Simulation summary

AlBaF5 (space group C2/c) / DFT-r2SCAN / electrons per atom (filled shells, Ba 5p): 5.9 / band centre from the valence band top (filled shells, Ba 5p): -8.70 eV / electrons per atom (filled shells, Al 3p): 0.5 / band centre from the valence band top (filled shells, Al 3p): -3.22 eV / electrons per atom (filled shells, F 2p): 5.7 / band centre from the valence band top (filled shells, F 2p): -1.72 eV
Ti2PtCuGa2 (space group P-6m2) / DFT-r2SCAN / electrons per atom (filled shells, Ti 3d): 2.9 / band centre from the Fermi level (filled shells, Ti 3d): -1.93 eV / electrons per atom (filled shells, Pt 5d): 8.9 / band centre from the Fermi level (filled shells, Pt 5d): -4.23 eV / electrons per atom (filled shells, Cu 3d): 9.7 / band centre from the Fermi level (filled shells, Cu 3d): -3.52 eV